Relaxed structures from a DFT study of antisite disorder in Ni2Al3 (P-3m1); long-range order parameter 0.50, where 1 is ordered and 0 random

They can include metastable forms, forms that only their symmetry keeps from distorting, and reference structures, such as a clean host or a free molecule. Many lattices were held, and may come from another functional. Learned potentials proposed many of the starting structures, and made any amorphous part.

A periodic cell (120 Al and 80 Ni atoms), relaxed in PBEsol with the lattice free:
200
Lattice="-5.9948 10.4431 4.9101 12.1069 7.0098 0.043 -2.028 3.4318 -14.6612" pbc="T T T"
Al 2.17 5.728 -14.13
Ni 8.067 9.4 -13.827
Al 5.86 10.485 -13.322
Al 0.016 4.78 -13.047
Al -1.777 7.821 -12.994
Al 6.229 7.775 -12.929
Ni 7.781 11.939 -12.893
Al 1.904 8.093 -12.843
Al 1.554 10.709 -12.763
Al 9.842 10.689 -12.691
Ni 3.838 11.723 -12.711
Ni -1.795 5.744 -11.698
Al 2.163 5.66 -11.554
Al -0.646 9.7 -11.609
Al -3.833 6.878 -11.515
Ni -3.963 9.42 -11.514
Al 3.986 9.507 -11.457
Al 7.887 9.609 -11.441
Al -1.797 12.42 -11.402
Al 5.892 12.559 -11.431
Al 2.077 12.848 -11.367
Al -0.002 7.121 -10.599
Ni 0.25 11.532 -10.557
Al 1.735 15.329 -10.587
Ni -2.092 8.128 -10.511
Ni 0.116 4.738 -10.363
Ni 2.187 8.003 -10.409
Ni -3.854 11.71 -10.365
Ni 8.011 11.728 -10.385
Al -4.456 13.954 -10.36
Al 6.28 15.12 -10.398
Ni 4.034 18.676 -10.414
Ni 4.023 11.683 -10.26
Ni -2.101 14.923 -10.288
Al 4.409 7.055 -10.193
Ni 10.05 10.36 -10.163
Al -5.9 10.707 -10.248
Ni 1.872 17.622 -9.942
Ni -0.03 13.784 -9.807
Al 2.042 10.395 -9.676
Ni -1.954 10.505 -9.702
Al 6.013 10.429 -9.575
Al 3.926 16.44 -9.625
Al -2.089 5.797 -9.383
Ni -0.088 16.241 -9.338
Ni 0.035 9.214 -9.157
Al 4.017 13.902 -9.224
Al 1.979 5.925 -9.075
Ni 7.997 9.068 -9.062
Ni 4.012 9.259 -9.05
Ni -4.079 9.355 -9.078
Ni -6.221 12.832 -8.979
Ni 6.101 12.829 -8.965
Al -2.223 12.851 -8.989
Ni 1.997 12.753 -8.928
Al -2.054 8.366 -8.181
Al 5.809 8.002 -8.056
Al 8.008 11.502 -8.062
Al 0.004 11.627 -8.139
Al 0.092 4.523 -7.965
Al 1.979 8.195 -7.974
Al -4.337 11.527 -8.029
Al 1.459 14.989 -7.952
Al 3.933 18.493 -8.009
Al 10.055 9.12 -7.943
Al 3.987 11.561 -7.942
Al 6.439 15.043 -7.895
Al -1.575 15.1 -7.879
Al 4.028 15.878 -6.862
Al -2.016 5.69 -6.697
Ni 2.01 5.779 -6.72
Al 0.009 9.434 -6.658
Al 0.028 2.211 -6.616
Al 7.785 9.158 -6.614
Al 4.03 9.305 -6.623
Al 5.941 12.938 -6.597
Al -6.025 12.996 -6.586
Ni -0.025 16.237 -6.601
Al -4.098 9.439 -6.511
Al 2 12.81 -6.514
Al -2.093 12.497 -6.406
Ni -0.134 4.511 -5.608
Al 3.881 6.897 -5.593
Ni 1.957 8.186 -5.647
Ni 10.086 8.357 -5.614
Ni -4.254 11.583 -5.612
Ni 0.013 11.646 -5.627
Ni 2.053 15.188 -5.569
Al 1.57 17.562 -5.628
Ni 4.294 4.609 -5.459
Ni 5.976 8.069 -5.455
Al -2.045 8.176 -5.51
Ni 6.108 15.174 -5.502
Al 7.895 11.484 -5.408
Ni -1.993 15.089 -5.437
Ni 4.004 13.806 -5.336
Al 4.326 18.349 -5.328
Al 2.059 3.757 -5.195
Al 0.21 6.79 -5.152
Al 4.146 11.497 -5.127
Al 8.126 7.006 -4.911
Ni -2.089 10.484 -4.899
Al -3.96 13.839 -4.927
Al 1.853 10.341 -4.805
Al 0.111 13.973 -4.78
Al -1.949 3.502 -4.365
Ni -1.902 5.904 -4.323
Ni 3.942 9.151 -4.26
Ni 8.15 9.322 -4.322
Ni 6.041 12.688 -4.288
Al 8.056 13.851 -4.34
Ni 0.147 2.263 -4.192
Ni -0.111 9.123 -4.218
Ni -5.966 12.776 -4.164
Al 4.042 15.87 -4.226
Ni 2.193 5.856 -4.15
Ni -3.983 9.183 -4.118
Ni 2.059 12.572 -4.131
Ni -1.946 12.855 -4.059
Ni 0.118 16.244 -4.101
Al 5.88 6.062 -4.038
Al 6.048 10.248 -3.781
Ni 5.914 17.325 -3.759
Al 1.974 8.059 -3.259
Al -0.179 11.431 -3.273
Al -3.892 11.571 -3.269
Al 0.209 4.781 -3.219
Al 9.95 8.038 -3.186
Al 3.933 4.536 -3.056
Ni 8.035 11.642 -3.07
Al -1.958 8.068 -2.983
Al 4.057 13.336 -2.959
Ni 2.099 14.854 -3.017
Al 6.222 14.958 -2.967
Al -1.997 15.158 -3.005
Al 2.183 17.261 -3.032
Al 5.012 8.034 -2.392
Al 3.445 10.438 -2.338
Al 7.981 9.43 -1.969
Al -0.264 2.508 -1.887
Al -2.087 5.528 -1.919
Ni 6.167 12.801 -1.853
Al -4.007 9.332 -1.766
Al 0.034 9.284 -1.765
Ni 5.867 5.687 -1.748
Al 2.158 5.817 -1.689
Al 1.724 12.642 -1.715
Al -1.698 12.846 -1.679
Al 0.263 15.876 -1.73
Al 4.698 16.785 -1.699
Ni 5.922 10.441 -1.349
Ni -0.078 4.635 -0.74
Al 2.891 14.816 -0.726
Ni 3.967 4.43 -0.625
Ni -1.983 8.005 -0.597
Al 2.295 8.25 -0.579
Ni 0.025 11.482 -0.61
Ni 8.144 11.611 -0.626
Al 7.902 13.958 -0.623
Ni 7.974 5.497 -0.537
Ni 6.472 7.894 -0.54
Al 9.607 7.865 -0.533
Al -3.974 11.605 -0.516
Al 4.307 12.141 -0.492
Ni 5.825 15.014 -0.476
Ni 4.127 6.892 -0.435
Al 1.919 3.346 -0.35
Al 6.176 3.842 -0.064
Al 0.038 6.897 -0.103
Ni 2.357 10.593 -0.125
Al -1.866 10.383 0.172
Al 10.002 10.395 0.161
Al 4.515 9.382 0.28
Ni -0.073 2.203 0.457
Al 0.118 13.776 0.48
Ni -3.896 9.256 0.558
Al 7.275 9.77 0.616
Ni -2.141 12.752 0.629
Ni 2.033 5.788 0.696
Ni 6.322 12.619 0.709
Ni 2.249 12.888 0.735
Ni 4.08 16.304 0.698
Al 6.14 17.283 0.715
Al -2.255 5.864 0.796
Al 0.429 9.456 0.793
Ni 5.83 5.948 0.879
Ni 1.915 15.397 1.439
Al 4.33 13.883 1.491
Ni 3.938 11.369 1.778
Al -2.141 8.219 1.936
Ni 8.412 11.315 1.938
Al 6.815 14.694 1.923
Al -3.853 11.56 2.078
Al 1.577 11.199 2.44
Al 6.11 11.295 2.648
Al -1.305 12.659 2.805
Ni -4.013 9.317 3.072
Al 2.037 13.806 3.078
Al 4.042 16.014 3.095
Al -5.676 10.579 4.148

A periodic cell (120 Al and 80 Ni atoms), relaxed in PBEsol with the lattice free:
200
Lattice="3.9814 -6.936 9.7706 -12.0435 -6.9929 0.0003 6.0181 -10.4827 -9.8459" pbc="T T T"
Ni 3.866 -11.693 -9.294
Ni -2.135 -15.158 -9.177
Al -1.693 -13.009 -8.151
Al 2.078 -12.947 -7.954
Al 5.862 -11.538 -7.991
Ni 4.126 -9.453 -7.943
Ni -4.214 -16.404 -7.675
Ni 3.779 -11.589 -6.76
Al 2.126 -8.531 -6.823
Al -3.875 -18.653 -6.659
Al -2.357 -15.1 -6.703
Al 0.065 -11.638 -6.722
Al 2.106 -15.403 -6.614
Al -6.098 -15.217 -6.525
Ni -5.888 -17.406 -5.722
Ni -0.025 -16.335 -5.709
Ni 6.092 -12.873 -5.721
Ni -2.093 -12.754 -5.727
Ni 2 -12.99 -5.627
Ni -5.64 -12.919 -5.608
Ni 0.16 -9.373 -5.639
Al -1.944 -10.302 -5.444
Ni 3.92 -9.237 -5.376
Al 4.071 -14.073 -5.229
Al -0.032 -14.015 -5.225
Al 2.036 -10.702 -5.165
Al -4.069 -16.046 -4.966
Al -7.792 -13.87 -4.97
Al -2.002 -17.641 -4.539
Al 4.397 -11.509 -4.512
Ni -1.914 -15.179 -4.39
Al -3.937 -11.656 -4.361
Ni -1.979 -8.098 -4.38
Ni 0.012 -18.669 -4.26
Ni -4.167 -18.577 -4.301
Ni 2.056 -15.204 -4.266
Ni 6.088 -15.132 -4.275
Ni -0.025 -11.646 -4.3
Ni -6.024 -10.509 -4.329
Ni -8.24 -11.622 -4.221
Al 1.828 -8.23 -4.205
Ni -6.07 -15.124 -4.08
Ni -3.928 -13.89 -3.456
Al 4.146 -16.379 -3.351
Al 0.048 -16.249 -3.375
Al -1.715 -12.975 -3.277
Al 6.256 -13.008 -3.257
Al 1.884 -12.939 -3.285
Ni -2.154 -19.817 -3.205
Al -6.111 -12.731 -3.179
Al -0.375 -9.428 -3.186
Al -8.088 -9.293 -3.224
Al -2.218 -6.027 -3.199
Al -3.866 -9.129 -3.13
Ni 0.064 -6.933 -3.097
Al -5.693 -17.238 -3.029
Al 3.991 -8.945 -2.991
Al 2.253 -5.969 -2.871
Al -2.618 -15.566 -2.212
Ni -4.369 -11.302 -2.068
Al -3.504 -18.227 -2.01
Al 0.024 -18.652 -1.875
Al 3.572 -18.483 -1.851
Al 2.177 -15.228 -1.91
Al 3.978 -11.733 -1.896
Al -6.165 -8.059 -1.917
Ni -1.921 -8.079 -1.919
Ni -1.743 -22.25 -1.79
Al 5.943 -15.279 -1.846
Al 0.099 -11.587 -1.802
Al -7.972 -11.513 -1.761
Ni 2.065 -8.14 -1.76
Al -5.494 -14.918 -1.744
Al -0.083 -4.652 -1.687
Al -3.285 -13.107 -1.103
Al -2.646 -20.32 -0.862
Ni 1.997 -12.846 -0.87
Ni 4.036 -16.365 -0.756
Al -0.148 -16.143 -0.811
Al -2.442 -10.262 -0.786
Ni -0.073 -9.414 -0.788
Al -3.844 -7.316 -0.813
Ni 1.933 -19.745 -0.717
Ni -5.941 -12.813 -0.666
Ni -2.062 -5.703 -0.666
Ni -4.094 -16.475 -0.574
Al 8.023 -16.177 -0.579
Al 6.406 -12.785 -0.624
Ni -5.911 -5.959 -0.641
Ni 2.041 -5.42 -0.597
Ni 0.185 -2.53 -0.591
Al 0.076 -7.072 -0.486
Al -5.781 -10.455 -0.376
Al 3.845 -9.454 -0.441
Al -8.197 -9.181 -0.436
Al 3.897 -6.863 -0.445
Al 3.924 -14.051 -0.237
Al -0.042 -20.745 -0.066
Al -0.095 -13.554 0.005
Ni -5.92 -3.576 0.023
Al 1.897 -17.563 0.186
Al 1.579 -10.723 0.315
Al -1.859 -17.708 0.374
Ni 1.773 -15.178 0.414
Al -2.235 -15.154 0.465
Ni -6.273 -15.115 0.481
Ni 3.892 -11.691 0.495
Ni -2.047 -8.158 0.47
Al -1.702 -3.505 0.467
Ni 4.018 -18.6 0.629
Ni 5.94 -15.009 0.563
Ni -4.014 -11.665 0.631
Ni -7.959 -11.381 0.595
Al -5.97 -8.058 0.635
Al -3.951 -4.929 0.607
Al -1.932 -22.466 0.68
Ni -3.878 -18.794 0.712
Ni 1.934 -8.252 0.747
Ni -10.057 -8.106 0.658
Al -5.951 -17.434 0.849
Al 5.961 -17.328 0.849
Ni 0.083 -4.951 0.757
Al 1.87 -3.404 1.213
Al -4.374 -14.028 1.293
Al 7.857 -14.007 1.529
Al -8.191 -6.904 1.459
Al -2.003 -12.554 1.581
Al -0.299 -9.169 1.586
Al 3.68 -16.098 1.719
Al 2.126 -13.134 1.695
Al -3.721 -9.392 1.658
Al 2.21 -5.976 1.735
Al -1.826 -19.936 1.769
Ni -3.99 -16.364 1.837
Al 5.341 -12.974 1.801
Al -6.579 -12.81 1.835
Al -1.746 -6.239 1.798
Al -6.136 -5.322 1.799
Al 0.075 -16.027 1.855
Ni -8.042 -9.181 1.964
Al 4.084 -8.467 2.015
Ni -5.935 -10.369 2.074
Al 0.067 -18.539 2.799
Al 3.405 -11.063 2.772
Ni 1.891 -15.081 3.03
Al 0.039 -11.587 2.968
Ni -8.315 -11.533 3.006
Al -2.175 -15.162 3.147
Ni -5.861 -14.8 3.07
Al -4.071 -11.717 3.056
Ni -2.259 -8.259 3.111
Al -6.031 -7.938 3.142
Al 1.799 -8.069 3.249
Al 0.095 -4.778 3.158
Al -3.255 -18.214 3.267
Al -5.983 -17.102 3.88
Al 3.77 -14.008 4.036
Ni -2.054 -12.749 4.052
Ni 1.94 -12.531 4.119
Ni -4.553 -9.585 4.13
Al -0.35 -9.177 4.126
Ni -0.17 -16.34 4.191
Al 6.129 -12.678 4.177
Ni -6.076 -12.213 4.164
Al -7.218 -9.884 4.237
Ni 3.876 -9.268 4.222
Ni -1.964 -5.95 4.163
Ni 2.045 -5.828 4.23
Ni -3.929 -16.207 4.288
Al -7.846 -13.837 4.393
Al 0.002 -13.947 4.538
Al -4.177 -13.901 4.731
Al -9.878 -10.446 4.804
Al -2.421 -10.411 4.835
Al -3.979 -7.189 4.903
Ni 0.077 -6.988 4.858
Al 1.867 -10.323 5.103
Al 4.044 -11.706 5.39
Ni -0.16 -11.471 5.428
Ni -6.083 -15.237 5.54
Ni -2.023 -15.001 5.531
Ni -8.022 -11.693 5.575
Ni -1.976 -8.161 5.592
Ni -4.147 -11.724 5.681
Ni 2.198 -8.021 5.677
Al -6.18 -13.039 6.514
Al -2.009 -12.738 6.488
Al -6.056 -10.481 6.526
Ni -3.987 -9.276 6.593
Al 4.071 -9.335 6.584
Al 0.107 -8.697 6.593
Al 2.143 -5.732 6.621
Ni -1.713 -10.183 7.214
Al 0.04 -11.546 7.872
Al -6.216 -15.19 7.996
Al -3.737 -11.403 8.061
Al 2.303 -8.205 8.067
Al -0.153 -9.082 9.126
Al -5.838 -12.899 9.251
Ni 4.007 -7.022 9.348

A periodic cell (120 Al and 80 Ni atoms), relaxed in PBEsol with the lattice free:
200
Lattice="3.9978 -6.9584 9.7461 10.0556 -3.4909 -9.7798 9.9724 10.3764 4.8382" pbc="T T T"
Al 11.507 -2.454 -7.854
Al 13.685 -1.163 -6.896
Ni 10.03 -1.066 -6.611
Ni 16.112 2.548 -6.475
Al 9.493 -3.09 -5.51
Ni 12.016 -2.496 -5.496
Ni 14.004 1.073 -5.515
Al 8.084 -0.452 -5.274
Al 11.861 -0.007 -5.071
Ni 12.09 -6.795 -4.96
Al 14.022 -3.639 -4.818
Al 17.899 3.164 -4.722
Ni 11.904 2.402 -4.3
Al 5.663 -0.935 -4.196
Al 14.254 -0.929 -4.238
Al 16.093 1.115 -4.195
Ni 10.058 -1.181 -4.137
Al 14.112 3.181 -3.994
Al 11.745 -4.679 -3.893
Ni 7.752 -2.146 -3.431
Ni 13.917 -5.641 -3.206
Ni 9.831 -5.885 -3.058
Al 12.035 -1.951 -3.13
Al 10.142 1.248 -3.141
Al 20.047 4.814 -3.145
Ni 13.979 1.09 -3
Al 9.714 -3.381 -2.832
Al 12.137 -6.985 -2.383
Al 16.072 2.753 -2.033
Al 9.436 -0.913 -1.906
Ni 8.093 2.246 -1.884
Al 7.82 -4.731 -1.801
Ni 13.89 -1.401 -1.76
Al 12.235 2.308 -1.833
Al 14.036 5.455 -1.791
Al 17.853 5.455 -1.837
Al 6.315 -1.358 -1.714
Al 13.472 -3.898 -1.561
Al 4.051 -0.096 -1.261
Al 10.282 -5.335 -0.836
Ni 8.258 -2.58 -0.751
Al 14.668 0.72 -0.831
Ni 19.984 4.838 -0.769
Al 15.994 -2.187 -0.712
Ni 6.016 1.014 -0.738
Ni 9.995 1.118 -0.746
Ni 12.076 4.484 -0.701
Ni 15.986 4.65 -0.665
Ni 14.111 -5.945 -0.622
Al 11.472 -2.587 -0.642
Ni 3.964 -2.378 -0.606
Al 17.719 0.957 -0.626
Al 9.959 3.481 -0.504
Al 11.985 -0.007 -0.363
Al 5.967 -3.515 -0.095
Al 7.977 -0.007 0.09
Al 14.022 3.407 0.065
Al 18.114 3.559 0.104
Ni 0.115 -0.121 0.223
Al 16.113 -7.148 0.319
Al 15.95 6.918 0.254
Al 11.902 -6.986 0.388
Al 15.781 -4.568 0.507
Ni 4.252 2.528 0.502
Ni 14.043 -8.121 0.57
Ni 12.128 -4.536 0.582
Al 13.908 -1.538 0.586
Ni 10 -1.225 0.646
Ni 17.869 -1.234 0.597
Al 2.311 -1.027 0.551
Ni 11.946 2.242 0.614
Ni 16.052 2.247 0.585
Ni 20.13 2.266 0.59
Ni 17.981 5.82 0.621
Ni 7.847 -4.674 0.706
Ni 5.855 -1.066 0.656
Ni 8.06 2.279 0.662
Ni 10.221 5.726 0.723
Ni 13.842 5.798 0.705
Al 9.885 -3.604 1.171
Al 16.109 0.101 1.529
Ni 10.011 -5.923 1.556
Al 7.692 -2.288 1.597
Al 10.053 1.093 1.634
Al 5.979 1.288 1.616
Ni 18.025 -5.711 1.723
Al 18.55 -3.267 1.715
Al 8.368 4.367 1.729
Al 12.014 4.415 1.683
Al 15.898 4.553 1.668
Al 12.347 -9.236 1.841
Al 13.942 -5.991 1.801
Al 4.242 -2.367 1.777
Al 13.693 1.118 1.771
Ni 14.11 8.148 1.834
Al 16.018 -2.428 1.86
Al 18.391 1.691 1.993
Al 12.017 7.056 2.038
Al 12.076 -2.306 2.053
Al 21.252 0.705 2.071
Al 11.766 -4.897 2.931
Ni 14.296 -1.127 2.918
Al 9.46 -7.775 2.952
Al 8.168 -5.146 3.043
Al 9.817 -1.247 3.015
Al 18.211 -0.849 2.955
Al 5.87 3.658 3.044
Ni 11.912 9.243 3.016
Al 16.174 -4.887 3.074
Al 5.872 -0.845 3.076
Al 15.954 2.351 3.112
Al 8.146 2.153 3.201
Al 11.801 2.361 3.229
Al 9.973 5.571 3.208
Al 14.045 5.747 3.177
Al 2.226 -1.384 3.301
Ni 20.131 2.55 3.391
Ni 5.826 -5.03 4.128
Ni 4.421 -2.567 4.141
Ni 20.077 0.002 4.116
Ni 10.017 0.893 4.127
Ni 14.008 1.237 4.118
Ni 5.884 1.335 4.127
Ni 22.262 1.271 4.105
Ni 7.956 4.44 4.136
Ni 16.001 4.545 4.141
Ni 11.978 4.606 4.107
Al 10.147 8.026 4.105
Ni 13.878 -5.713 4.175
Al 13.952 -3.37 4.216
Al 7.292 -2.745 4.189
Ni 17.947 1.178 4.224
Al 16.35 -2.474 4.321
Al 12.211 -0.136 4.251
Ni 10.079 -5.904 4.367
Ni 11.783 -2.453 4.4
Al 19.786 -2.349 4.436
Ni 7.65 -6.929 4.591
Al 9.763 -3.548 4.691
Al 15.922 0.022 4.667
Ni 9.994 3.373 4.756
Al 7.925 0.015 4.949
Al 13.934 3.516 4.86
Al 22.004 -1.028 4.98
Al 18.168 3.398 4.993
Al 12.418 6.546 5.319
Ni 14.009 -1.239 5.389
Ni 7.919 -4.673 5.534
Al 12.017 -4.748 5.489
Ni 17.97 -1.201 5.487
Ni 6.012 -1.136 5.455
Ni 15.941 2.321 5.469
Al 3.673 -4.727 5.623
Al 10.149 -1.162 5.607
Ni 12.104 2.082 5.576
Ni 10.106 5.973 5.577
Ni 20.041 1.882 5.672
Ni 7.86 2.341 5.651
Al 5.856 -3.482 6.155
Al 10.041 1.483 6.42
Al 6.166 -6.132 6.473
Al 11.596 4.225 6.521
Al 19.936 -0.265 6.615
Al 14.14 0.982 6.624
Al 17.583 1.007 6.63
Al 6.022 1.058 6.551
Al 8.597 4.398 6.59
Ni 8.094 -2.257 6.653
Al 15.913 4.414 6.662
Al 9.906 -5.492 6.757
Al 12.391 -2.435 6.806
Al 15.601 -2.27 6.766
Al 5.927 -1.423 7.753
Al 13.572 5.827 7.843
Ni 4.383 -4.563 7.862
Al 7.721 -4.403 7.931
Ni 13.947 -1.123 8.027
Ni 16.049 2.237 7.957
Al 10.214 -0.915 8.061
Al 8.191 1.968 8.059
Al 12.041 2.124 8.068
Al 10.356 6.08 8.056
Al 10.215 -3.665 9.014
Al 15.967 -0.096 8.978
Ni 18.041 1.053 9.044
Ni 14.045 1.186 9.027
Ni 11.974 4.509 9.003
Ni 6.074 -5.827 9.116
Al 8.06 -2.016 9.146
Al 14.29 3.456 9.126
Ni 11.975 -2.227 9.188
Ni 10.025 0.98 9.47
Al 10 3.336 9.715
Al 12.271 0.023 9.777
Ni 15.927 2.028 10.355
Ni 12.232 2.488 10.439
Al 10.168 -1.425 10.645
Ni 13.805 0.989 11.567
Al 11.292 1.077 12.084
Al 13.739 3.376 12.348
